Simulation summary

Within rev-vdW-DF2, HfSnPtS₆ (P3m1) is found to have a hole effective mass mh* harmonically averaged over directions of 1.216 m0. Within r2SCAN+rVV10, C5FeO5 (C2/c) (remark: doubtful) is found to have a hole effective mass mh* harmonically averaged over directions of 5.989 m0. Within r2SCAN+D3(BJ), CuSiO3 (Pmma) (-1.6% biaxial strain in the (001) plane) (remark: not the ground state; doubtful) is found to have a hole effective mass mh* harmonically averaged over directions of 2.063 m0. Within GGA-PBEsol, CuV₂O₆ (P1̄) (under uniaxial strain of +1% in the [001] direction) (remark: doubtful) is found to have a hole effective mass mh* harmonically averaged over directions of 3.875 m0. Sc2TaNbN4O2 (Pm) was studied in HLE16, where its hole effective mass mh* harmonically averaged over directions equals 1.262 m0. Within mTASK, Ca6W2N6O (R-3) is found to have a hole effective mass mh* harmonically averaged over directions of 1.157 m0 and a 50th-percentile optical transition energy of 7.031 eV. Within r²SCAN, AlN (F4̄3m) (pressure: 6 GPa) (remark: doubtful) is found to have a hole effective mass mh* harmonically averaged over directions of 0.700 m0. zinc-blende SiSn (+1.5% isotropic strain within the (111) plane) was studied in r²SCAN, where its hole effective mass mh* harmonically averaged over directions equals 0.098 m0, its E_strained − E_unstrained equals 5.529 meV per atom and its average in-plane normal stress (+ tensile, − compressive) equals 2.124 GPa. Within r2SCAN+D3(BJ), C4H20Cl6Ir2O6 (P-1) (-0.8% biaxial strain in the (001) plane) (remark: doubtful) is found to have a hole effective mass mh* harmonically averaged over directions of 8.015 m0. Within DFT-LDA, SrMgS₂ (Pmmn) is found to have a hole effective mass mh* harmonically averaged over directions of 0.614 m0. Within vdW-DF-C09, HgO (P3₂21) (remark: doubtful) is found to have a hole effective mass mh* harmonically averaged over directions of 1.062 m0. Within GLLB-SC, Ag₃PS₄ (Pmn2₁) (under uniaxial strain of -2.4% in the [010] direction) is found to have a hole effective mass mh* harmonically averaged over directions of 0.860 m0.